Computed values

1. low-density amorphous InGaZnO4 (5.24 g/cm³), O atom (bonded to 3 In and 1 Ga; 3.91 Å from the defect) at an O vacancy (charge 0; the missing O was bonded to 2 In and 1 Zn; nearest metals In at 1.8 Å, Zn at 2.1 Å, In at 2.5 Å, Ga at 3.1 Å and Ga at 3.6 Å): LAK on r2SCAN geometries (remark: such values missed their lab check; a learned potential made the glass; the sign means little, as η is near 1) ¹⁷O quadrupolar coupling constant C_Q -2.08 MHz